DFT results

Within HSE06 hybrid DFT, hexagonal Gd₂O₃ (+1.6% biaxial strain in the (11-20) plane) is found to have a max. atomic spin moment ms of 6.845 μB.